Calculated properties

transition state of the gas-phase protolysis Pt(acac)2 + (CH3)3CNH2 → Pt((CH3)3CNH)(acac) + Hacac, singlet path; Hacac: acetylacetone (enol), acac: acetylacetonate
functional: ωB97X-D3(BJ)
length of the breaking Pt–O bond: 2.03 Å
Pt-O Mayer bond order (breaking bond): 0.47
length of the breaking H–N bond: 2.21 Å
H-N Mayer bond order (breaking bond): 0.04
length of the forming Pt–N bond: 2.00 Å
Mayer bond index for the forming Pt-N bond: 0.88